DFT results

Compound & Functional & Breaking Ru-F bond distance at the TS [angstrom] & TS imaginary mode frequency with a frozen slab (absolute value) [1/cm] & net charge on the adsorbate at the saddle point (Bader partitioning) [e] & Change in forward activation energy on including zero-point energy [eV] \\
\hline
bond scission of adsorbed RuF3 that gives RuF2* and F* on ruthenium (0001) & rev-vdW-DF2 & 2.99 & 98 & -0.94 & -0.03 \\
scission of chemisorbed RuF5 into adsorbed RuF4 and adsorbed F on CsCl-type RuSi(110) with Ru/Si termination & rev-vdW-DF2 & 2.70 & 69 & -2.08 & 0.03 \\